Calculations on Mg3ZrTi2N6 in C2/m, #12 with DFT-PBEsol yield a polycrystalline P-wave velocity of 9.286 km s⁻¹, a speed of sound (shear waves, polycrystal) of 5.655 km s⁻¹ and a Debye characteristic temperature from elastic data of 856.3 K.
With BEEF-vdW, we obtain for Mg3ZnSi2 in Pn-3m, #224 a polycrystalline P-wave velocity of 6.370 km s⁻¹, a speed of sound (shear waves, polycrystal) of 3.791 km s⁻¹ and a Debye characteristic temperature from elastic data of 456.9 K.
With DFT-PBEsol, we obtain for K4H4TeS3 in P1, #1 a polycrystalline P-wave velocity of 3.373 km s⁻¹, a speed of sound (shear waves, polycrystal) of 1.815 km s⁻¹ and a Debye characteristic temperature from elastic data of 214.1 K.
With MACE-MPA-0+D3(BJ) (machine-learned potential), we obtain for BaLa2O4 in Fd-3m, #227 a polycrystalline P-wave velocity of 4.801 km s⁻¹, a speed of sound (shear waves, polycrystal) of 2.242 km s⁻¹ and a Debye characteristic temperature from elastic data of 274.2 K.
Calculations on VMnFeSn in F-43m, #216 with DFT-HSE06 yield a polycrystalline P-wave velocity of 6.781 km s⁻¹, a speed of sound (shear waves, polycrystal) of 3.922 km s⁻¹ and a Debye characteristic temperature from elastic data of 553.6 K.
With DFT-PBEsol, we obtain for Ni4Al3Ge in Im-3m, #229 a polycrystalline P-wave velocity of 6.211 km s⁻¹, a speed of sound (shear waves, polycrystal) of 3.110 km s⁻¹ and a Debye characteristic temperature from elastic data of 456.5 K.
Calculations on TiWSi4 in F222, #22 with DFT-PBEsol yield a polycrystalline P-wave velocity of 7.221 km s⁻¹, a speed of sound (shear waves, polycrystal) of 4.370 km s⁻¹ and a Debye characteristic temperature from elastic data of 603.5 K.
With DFT-PBEsol, we obtain for ZrTi3N4O2 in Amm2 (remark: doubtful: it relaxed to a cell whose proportions differ from the given one's by over 8%) a polycrystalline P-wave velocity of 7.913 km s⁻¹, a speed of sound (shear waves, polycrystal) of 3.386 km s⁻¹ and a Debye characteristic temperature from elastic data of 463.9 K.
With DFT-PBEsol, we obtain for Mn2InGa2 in Cmmm (remark: not the ground state) a polycrystalline P-wave velocity of 4.043 km s⁻¹, a speed of sound (shear waves, polycrystal) of 2.078 km s⁻¹ and a Debye characteristic temperature from elastic data of 279.6 K.
Calculations on PdCu7 in Fm-3m, #225 with PET-OMat-S (machine-learned potential) yield a polycrystalline P-wave velocity of 4.731 km s⁻¹, a speed of sound (shear waves, polycrystal) of 2.315 km s⁻¹ and a Debye characteristic temperature from elastic data of 335.0 K.
Calculations on VPd3Se4 in P-43m, #215 with PET-OMat-S (machine-learned potential) yield a polycrystalline P-wave velocity of 2.882 km s⁻¹, a speed of sound (shear waves, polycrystal) of 1.351 km s⁻¹ and a Debye characteristic temperature from elastic data of 153.2 K.
Calculations on MgYAuAg in F-43m with PET-OMAD-S (machine-learned potential) yield a polycrystalline P-wave velocity of 3.580 km s⁻¹, a speed of sound (shear waves, polycrystal) of 1.631 km s⁻¹ and a Debye characteristic temperature from elastic data of 201.2 K.